When P2/c InTaO4(110) on P21/c Ba2TiO4(10-1) is calculated with r²SCAN+rVV10, the interfacial work of separation is 1.55 J m-2, the minimum interfacial distance is 1.99 angstrom and the interface dipole (ID) is 1.92 eV. We ran r²SCAN+rVV10 on I-42d AgGaSe2(101) on Fm-3m PbTe(110) and found that its interfacial work of separation is 0.576 J m-2, its minimum interfacial distance is 2.73 angstrom and its interface dipole (ID) is 0.573 eV. When a film of SnSe (100) (Pnma) on NaI (110) (Fm-3m) is calculated with r²SCAN+rVV10, the interfacial work of separation is 0.265 J m-2, the minimum interfacial distance is 3.15 angstrom and the interface dipole (ID) is -0.164 eV. When Zn(0001) on WC-ended W2C(110) (ζ-Fe2N structure) is calculated with r²SCAN+rVV10, the interfacial work of separation is 2.66 J m-2, the work of adhesion Wad (at most 2γ_metal) is 1.15 J m-2, the Young's contact angle is 0 ° and the equilibrium interface separation deq is 1.68 angstrom. We ran r²SCAN+rVV10 on Pbam Pb3O4(100) on Ia-3 Lu2O3(100) and found that its interfacial work of separation is 1.50 J m-2, its minimum interfacial distance is 2.10 angstrom and its interface dipole (ID) is 0.0629 eV. We ran r²SCAN+rVV10 on a film of NbRh3 (100) (Pm-3m) on CuAlTe2 (001) (I-42d) (remark: this method failed a lab check: work of separation) and found that its interfacial work of separation is 2.42 J m-2. When Pnma Sr3SiO(010) on P-1 HfZrO4(001) [baddeleyite (001)] is calculated with r²SCAN+rVV10, the interfacial work of separation is 1.66 J m-2, the minimum interfacial distance is 1.93 angstrom and the interface dipole (ID) is -0.997 eV. We ran r²SCAN+rVV10 on a film of Pd (111) (Fm-3m) on Al (111) (Fm-3m), fit 2 and found that its interfacial work of separation is 4.56 J m-2, its minimum interfacial distance is 2.30 angstrom and its work function difference (Pd minus Al) is 1.15 eV.